Simulation summary

With r2SCAN, we obtain for indium manganese zirconium selenide (In2MnZr2Se6) (C2/m) a formation enthalpy of -1.1 eV/atom.

Calculations on MgCd5Hg2Se8 (Cm) with HSE06 yield a formation enthalpy of -0.7 eV/atom.

Calculations on vanadium chromium iron silicide (VCrFeSi) (F-43m) with BLYP (remark: doubtful: it includes the strain energy of another functional's geometry) yield a formation enthalpy of -0.2 eV/atom.

With PBEsol, we obtain for NbPtGe (P21/m) a formation enthalpy of -0.6 eV/atom.

With PBEsol, we obtain for Ti4TaRu3Al2 (P4mm) a formation enthalpy of -0.5 eV/atom.

Calculations on BaSb2P (C2/m) with PBEsol yield a formation enthalpy of -0.5 eV/atom.

With SevenNet-l3i5 (machine-learned potential), we obtain for K2MnI5 (I4mm) a formation enthalpy of -1.0 eV/atom.

With r2SCAN, we obtain for Rb2KNaPb4Sb4 (Cm) a formation enthalpy of -0.4 eV/atom.

With PBEsol, we obtain for Zn2Lu2AlGaSe2Te6 (P1) a formation enthalpy of -0.6 eV/atom.

Calculations on cesium cerium bromide (Cs2CeBr6) (P-3m1) with SevenNet-l3i5 (machine-learned potential) yield a formation enthalpy of -1.9 eV/atom.

Calculations on a two-dimensional structure of ScSeCl (Pmmn) (1 layer) with LDA (remark: doubtful: it includes the strain energy of another functional's geometry) yield a formation enthalpy of -2.1 eV/atom.

With BEEF-vdW, we obtain for manganese aluminum silicide (MnAl6Si2) (P-62m) (remark: doubtful: it includes the strain energy of another functional's geometry) a formation enthalpy of 0.0 eV/atom.

Calculations on Mn3Pt12Ga (P4/mmm) with r2SCAN (remark: doubtful: it includes the strain energy of another functional's geometry) yield a formation enthalpy of -0.5 eV/atom.

Calculations on intermetallic FeCo6Ga5 (Cmmm) with HSE06 (remark: doubtful: it includes the strain energy of another functional's geometry) yield a formation enthalpy of -0.2 eV/atom.

With r2SCAN+rVV10, we obtain for Y4Ni6TlInGe8 (I-42m) a formation enthalpy of -0.6 eV/atom.

Calculations on Cs4BiSbO5 (Cm) with MACE-MPA-0+D3(BJ) (machine-learned potential) yield a formation enthalpy of -1.6 eV/atom.

Calculations on intermetallic Ni3PtPd3Al (C2/c) with SevenNet-l3i5 (machine-learned potential) yield a formation enthalpy of -0.2 eV/atom.

Calculations on potassium scandium titanium oxide (KScTi2O6) (C2/c) with r2SCAN yield a formation enthalpy of -3.2 eV/atom.

With r2SCAN, we obtain for lanthanum gallium germanide (LaGa2Ge2) (P-3m1) a formation enthalpy of -0.5 eV/atom.

With LDA, we obtain for CuCN2 (Cmcm) (remark: doubtful: it includes the strain energy of another functional's geometry) a formation enthalpy of 0.2 eV/atom.

Calculations on intermetallic La3RhPt2In3 (P-62m) with r2SCAN+SOC (remark: doubtful: it includes the strain energy of another functional's geometry) yield a formation enthalpy of -1.0 eV/atom.

Calculations on CrB-type VB with PET-OMAD-S (machine-learned potential) yield a formation enthalpy of -0.9 eV/atom. In the lab, it shows a formation enthalpy of -138.49 kJ/mol (298 K).

Calculations on PdAgO2 (P2/m) with r2SCAN yield a formation enthalpy of -0.4 eV/atom.

Calculations on Ba7Sb4O (C2/m) with SevenNet-l3i5 (machine-learned potential) yield a formation enthalpy of -1.3 eV/atom.